Within PET-MAD-S 1.6 (machine-learned potential), Be$_6$TeS$_5$ [Cm] is found to have a transverse acoustic velocity v$_T$ in polycrystalline form of 4.487 km/s and a Debye temperature Θ$_D$ from the average sound velocity of 592.1 K.
Within SevenNet-0 (machine-learned potential), Mg$_2$CdZn$_3$O$_6$ [P31m] is found to have a transverse acoustic velocity v$_T$ in polycrystalline form of 2.807 km/s and a Debye temperature Θ$_D$ from the average sound velocity of 399.8 K.
Within PET-OMat-S (machine-learned potential), ordered Ga$_{0.6}$Al$_{0.4}$P$_{0.2}$Sb$_{0.8}$ [Cm] is found to have a transverse acoustic velocity v$_T$ in polycrystalline form of 2.568 km/s and a Debye temperature Θ$_D$ from the average sound velocity of 279.2 K.
Hf2TiVO8 [Cm] was studied in SevenNet-0 (machine-learned potential), where its transverse acoustic velocity v$_T$ in polycrystalline form equals 2.825 km/s and its Debye temperature Θ$_D$ from the average sound velocity equals 397.4 K.
Mg6SeSTe4 [C2/m] was studied in DFT-PBEsol, where its transverse acoustic velocity v$_T$ in polycrystalline form equals 2.829 km/s and its Debye temperature Θ$_D$ from the average sound velocity equals 326.2 K.
Within PET-OMAD-S (machine-learned potential), ordered Si$_{0.625}$Ge$_{0.375}$ [P$\bar{4}$3m] is found to have a transverse acoustic velocity v$_T$ in polycrystalline form of 3.645 km/s and a Debye temperature Θ$_D$ from the average sound velocity of 437.5 K.
Within PET-OMAD-S (machine-learned potential), CaCuPt$_4$ [Cmmm] is found to have a transverse acoustic velocity v$_T$ in polycrystalline form of 2.180 km/s and a Debye temperature Θ$_D$ from the average sound velocity of 282.2 K.
Ga4Al3Zn [Cm] was studied in PET-MAD-S 1.6 (machine-learned potential), where its transverse acoustic velocity v$_T$ in polycrystalline form equals 2.796 km/s and its Debye temperature Θ$_D$ from the average sound velocity equals 347.7 K.
Within DFT-PBE, L12 PdPt$_3$ is found to have a transverse acoustic velocity v$_T$ in polycrystalline form of 1.794 km/s and a Debye temperature Θ$_D$ from the average sound velocity of 241.9 K.
Within PET-OMat-S (machine-learned potential), ordered AgAl$_{0.75}$In$_{0.25}$Te$_2$ [C2] is found to have a transverse acoustic velocity v$_T$ in polycrystalline form of 1.705 km/s and a Debye temperature Θ$_D$ from the average sound velocity of 178.7 K.
Within vdW-DF-cx, NaTlGa2Te4 [I422] is found to have a transverse acoustic velocity v$_T$ in polycrystalline form of 1.746 km/s and a Debye temperature Θ$_D$ from the average sound velocity of 187.8 K.
Within MACE-MPA-0 (machine-learned potential), Mo$_3$FeCo$_2$B$_3$ [Amm2] is found to have a transverse acoustic velocity v$_T$ in polycrystalline form of 3.739 km/s and a Debye temperature Θ$_D$ from the average sound velocity of 575.6 K.
Within rigid-ion Morse (force field), CoNiTi$_2$O$_6$ [R3] (remark: not the ground state) is found to have a transverse acoustic velocity v$_T$ in polycrystalline form of 3.978 km/s and a Debye temperature Θ$_D$ from the average sound velocity of 604.1 K.
SrPbZrTiO$_6$ [Pmm2] was studied in DFT-PBE, where its transverse acoustic velocity v$_T$ in polycrystalline form equals 2.672 km/s and its Debye temperature Θ$_D$ from the average sound velocity equals 369.9 K.
Within SevenNet-0 (machine-learned potential), Nb$_3$SbO$_{10}$ [Cm] is found to have a transverse acoustic velocity v$_T$ in polycrystalline form of 2.507 km/s and a Debye temperature Θ$_D$ from the average sound velocity of 342.0 K.
Within SevenNet-l3i5 (machine-learned potential), Li$_4$MnVCo$_2$P$_4$ [I$\bar{4}$2m] is found to have a transverse acoustic velocity v$_T$ in polycrystalline form of 3.290 km/s and a Debye temperature Θ$_D$ from the average sound velocity of 454.4 K.